First-principles data

Q: What does r²SCAN give for N_O + F near the interface of amorphous Al2O3 on amorphous InGaZnO4 (0.2 Å into the a-InGaZnO4 from interface 1) (remark: one site in one model; shallow levels aren't counted; includes a wider rearrangement of the stack; its depth differs with its charge)?
A: The stable charge q between the valence and conduction band edges of a-InGaZnO4 is 4 e.

Task: estimate the r²SCAN result for interstitial-type H defect near the boundary of non-crystalline SiO2 on non-crystalline InGaZnO4 (4.1 Å inside a-SiO2 from interface 2, coordinated by 1 O (q = +1) or 1 Si (q = -1)) (remark: one site in one model; shallow levels aren't counted).
Answer: stable charge q between the valence and conduction band edges of a-InGaZnO4 1 e

Task: estimate the HSE result for tin on the gallium site near the interface of a-HfO2 on a-InGaZnO4 (6.2 Å into the a-InGaZnO4 from interface 1) (remark: one site in one model; shallow levels aren't counted).
Answer: stable charge q between the valence and conduction band edges of a-InGaZnO4 1 e